Task: estimate the r²SCAN result for In_Hg (site 2 of 2) in Hg3SnSe4 (I-42m, no. 121) (substitution level 1/12).
Answer: energy of substitution -0.45 eV

Task: estimate the r2SCAN+SOC result for Ga_Pb in PbO2 (Pnma, no. 62) (substitution level 1/8).
Answer: density of states N(E) averaged over approximately EF ± 0.4 eV 0.712 states/eV per atom

Q: What does PBEsol+DMFT give for In_Ti (site 2 of 2) in TiCrAgS4 (P2, no. 3) (substitution level 1/4)?
A: The largest paramagnetic-state d-shell local moment at long times is 3.062 Bohr magnetons and the highest instantaneous on-site magnetic moment of the d electrons is 3.301 Bohr magnetons.

Q: What does r²SCAN give for a (100) slab of MnV10 (C2/m, no. 12) (film thickness 20.6 Å)?
A: The work function Φ is 3.86 eV.

Q: What does r²SCAN give for Au3AgTa6 (Amm2, no. 38)?
A: The polycrystalline transverse sound velocity is 2.080 km s⁻¹ and the Debye temperature from elastic constants is 267.6 K.

Q: What does HSEsol give for ordered Cs0.25Rb0.75Se3 (P1, no. 1) (remark: doubtful: it includes the strain energy of another functional's geometry)?
A: The alloy formation enthalpy from the P-1 parent compounds CsSe3 and RbSe3 is 1.982 meV atom⁻¹.

Task: estimate the rev-vdW-DF2 result for InSb3S2Te4 (Pm, no. 6).
Answer: ΔEf -0.20 eV per atom

Task: estimate the HSE06 result for ordered In0.5Ga0.25Al0.25Te (C2, no. 5).
Answer: electron effective mass m* 0.33 mₑ

Task: estimate the PET-MAD-S 1.6 (machine-learned potential) result for Zn4STe3 (I-42m).
Answer: stiffness matrix element C44 35.39 GPa, Poisson's ratio from the Hill-averaged bulk and shear moduli 0.286, longitudinal sound speed in the polycrystalline material 4.007 km s⁻¹, polycrystalline transverse sound velocity 2.194 km s⁻¹ and Debye temperature from elastic constants 245.8 K

Task: estimate the LDA result for Al_Co in NiCoZr2 (P2_1/m, no. 11) (25% Al-doped).
Answer: density of states N(E) averaged over approximately EF ± 0.4 eV 0.822 states/eV per atom

Task: estimate the HSE06 result for a (11-20) slab of HfZnN2 (R-3m, no. 166) (film thickness 13.2 Å).
Answer: calculated band gap 2.47 eV

Q: What does PBEsol give for a (010) surface slab of Sn2Al2GaRhSc3 (approximately 12 Å in thickness, {10-10}-oriented in the parent hexagonal frame, hafnium in place of the outermost scandium)?
A: The density of states N(E) averaged over approximately EF ± 0.2 eV is 0.327 states/eV per atom.

Q: What does LDA give for NiSr3Ca (Fmm2, no. 42)?
A: The density of states N(E) averaged over approximately EF ± 0.4 eV is 0.593 states/eV per atom.

Task: estimate the r2SCAN+D3(BJ) result for Al2Se2S3 (C2/m, no. 12).
Answer: ρ 3.248 g/cc, average nearest-neighbour interatomic distance 2.341 Å, lattice constant a 12.48 Å, cell length b 3.624 Å, c-axis length 8.655 Å and β (conventional cell) 126.4 °

Q: What does PBEsol give for the (110) surface of MgAu2Bi (P4/mmm) (12.1 Å film) (remark: doubtful)?
A: The density of states N(E) averaged over approximately EF ± 0.2 eV is 0.320 states/eV per atom.

Task: estimate the ωB97X result for skutterudite Ru4CeP12.
Answer: calculated maximum bandgap in the neighbourhood of the Fermi energy 4.536 eV and calculated gap between the highest occupied and lowest unoccupied levels 4.536 eV
In experiments on it, the band gap is 0.09 eV (filled skutterudite, resistivity).

Task: estimate the HSE06 result for a (11-20) slab of ordered Mg0.5Cd0.5S0.75Te0.25 (R3m, no. 160) (film thickness 4.2 Å).
Answer: E_vac − E_VBM 6.58 eV

Task: estimate the r²SCAN result for SnIn2PdCu5Sb (Pm, no. 6).
Answer: volume 17.3 Å^3/atom

Task: estimate the r²SCAN result for a (10-10) slab of Na3Sr3Sb2Bi (P-62m, no. 189) (film thickness 21.3 Å).
Answer: E_vac − E_VBM 2.89 eV

Task: estimate the r²SCAN result for ordered AgAl0.25Ga0.75Se2 (P1, no. 1).
Answer: volume 24.9 Å^3/atom

Task: estimate the BEEF-vdW result for a two-dimensional crystal of HfSe5 (Cmcm, no. 63) (2-layer slab).
Answer: calculated band gap 0.00 eV

Q: What does HISS give for a sheet of Hf2VS4Te2 (C2/m) (2 layers)?
A: The magnetic moment per atom is 0.20 μB/atom.

Q: What does r²SCAN give for F_C in Ru3HfC (Pm-3m, no. 221) (substitution level 1/8)?
A: The lattice constant a is 4.076 Å, the mean distance between the dopant and its 6 nearest neighbours is 2.143 Å and the relative change in volume per atom is 1.217 %.

Q: What does LDA+U give for a two-dimensional crystal of V2NiF12 (P-1, no. 2) (1-layer)?
A: The maximum site-projected spin moment is 1.759 Bohr magnetons.